Computed values

Calculations on Ga1 In1 Li2 Se4 [I-4] with MACE-MPA-0 (machine-learned potential) yield a C44 of 25.19 GPa, a ν_VRH of 0.271, a polycrystalline longitudinal sound velocity of 3.584 km/s, a transverse acoustic velocity v_T in polycrystalline form of 2.009 km/s and an elastic-constant Debye temperature T_D of 226.0 K.
With EAM (force field), we obtain for Mo1 Ta2 W4 [R-3m] (+1.6% axial strain along [0001] at fixed cross-section) a strain energy per atom of 5.294 meV/atom and a longitudinal stress in uniaxial tension (+) or compression (−) of 6.353 GPa.